DFT results

With HSE06 ΔSCF on r2SCAN+rVV10 geometries, we obtain for a C atom (in C6H16NSi; bonded to 3 H and C; one of 4 alike) of reacted SiH3(NiPr2) (split into C6H16NSi (on Si) and H (on Si)) on bare (100)-oriented silicon surface with asymmetric dimers in a primitive (2×2) pattern (coverage = 0.85/nm2) (remark: its lab check passed, but had no case like this; other products may be lower) an E_B(C 1s) (adsorbate-free surface E_vac = 0, calibrated to one experimental line) of 290.51 eV. Calculations on Zr at the Cu/TiN coincidence phase boundary with (111) planes facing each other and Ti-terminated TiN (most stable interstitial site, one solute atom per 0.66 nm², matched at 4:3 surface cells, rotated by 30°, TiN strained by -2.4% and -2.4%) with DFT-r2SCAN (remark: not checked against measurements; an idealized interface, with no sites tried inside the TiN) yield an energy change on moving the solute from a substitutional site in bulk Cu to the segregation site of 1.17 eV.